{"compound": "PbCsCl2Br perovskite", "space_group": "P4/mmm", "method": "PBEsol+D3(BJ)", "CBM effective mass [m₀]": 0.19}
{"compound": "YNaS2", "space_group": "R-3m", "method": "DFT-PBE", "CBM effective mass [m₀]": 0.57}